Calculated properties

Formula	Case	Method	Remark	Result
CdTe (space group F-43m) doped with 9.0×10²⁰ cm⁻³ Li occupying 6.25% of the Cd sublattice	periodic array of neutral dopants, at the undoped r2SCAN+rVV10 lattice, no spin-orbit coupling	TASK on r²SCAN geometries	not checked against measurements	number of free holes contributed by each dopant atom 1
F-43m BP with [C_P] = 2.7×10²¹ cm⁻³ (6.25% of P sites)	periodic array of neutral dopants, at the undoped r2SCAN lattice, no spin-orbit coupling	r²SCAN	not checked against measurements	number of free holes contributed by each dopant atom 1
As-doped 2H-MoTe2 (P63/mmc) with 1.56% of Te sites substituted (4.1×10²⁰ cm⁻³)	bulk layered crystal, periodic array of neutral dopants, at the undoped r2SCAN+rVV10 lattice, no spin-orbit coupling	r²SCAN on r²SCAN+rVV10 geometries	not checked against measurements	number of free holes contributed by each dopant atom 1
F-43m BP with [Mg_B] = 2.7×10²¹ cm⁻³ (6.25% of B sites)	periodic array of neutral dopants, at the undoped r2SCAN lattice, no spin-orbit coupling	r²SCAN	not checked against measurements; one dopant per cell can't show mixed charge states	number of free holes contributed by each dopant atom 1
SiGe (space group F-43m) doped with 3.7×10²⁰ cm⁻³ Zn occupying 1.56% of the Ge sublattice	ordered alloy, periodic array of neutral dopants, at the undoped r2SCAN lattice, no spin-orbit coupling	LAK on r²SCAN geometries	not checked against measurements	number of free holes contributed by each dopant atom 2
boron-doped 3C-SiC (F-43m) with [B_Si] = 7.6×10²⁰ cm⁻³ (1.56% of that sublattice)	periodic array of neutral dopants, at the undoped r2SCAN lattice, no spin-orbit coupling	HSE06 on r²SCAN geometries	not checked against measurements	number of free holes contributed by each dopant atom 1; calculated intrinsic band gap of the host material 2.223 eV
GaSb (F-43m) with Cd on 1.56% of the Ga sites (2.7×10²⁰ cm⁻³)	periodic array of neutral dopants, at the undoped r2SCAN+rVV10 lattice, no spin-orbit coupling	LAK on r²SCAN geometries	not checked against measurements	number of free holes contributed by each dopant atom 1
P-4m2 phase of GaAlAs2 in which cadmium substitutes for 12.5% of the aluminum atoms (1.4×10²¹ dopants per cm³)	ordered alloy, periodic array of neutral dopants, at the undoped r2SCAN lattice, no spin-orbit coupling	r²SCAN	not checked against measurements	number of free holes contributed by each dopant atom 1